{"formula": "CFe2La2Si2", "sg": "C2/m, monoclinic", "xc": "BEEF-vdW", "remark": "doubtful: it includes the strain energy of another functional's geometry", "heat of formation [eV per atom]": -0.6}
{"formula": "Ag3Br8Cu", "sg": "R-3m, rhombohedral", "case": "under an applied pressure of 4 GPa", "xc": "HSE06", "remark": "doubtful: the run may have ended in a false, metastable or unconverged electronic or spin state", "density of states within about 0.4 eV of the Fermi energy [states/eV per atom]": 0.443}
{"formula": "Ga5InP4Sb2", "sg": "Pmm2, orthorhombic", "xc": "PBEsol", "remark": "doubtful: the gap is so narrow that the bands may be inverted", "conduction-band effective mass [m_e]": 0.05}
{"formula": "Ga2MnRh3", "sg": "P-3m1, trigonal", "case": "parallel (FM) spin order", "xc": "PBEsol", "highest spin moment of any atom [μ_B]": 3.573, "density of states within about 0.4 eV of the Fermi energy [states/eV per atom]": 0.377, "spin polarization near the Fermi level [%]": 37.66}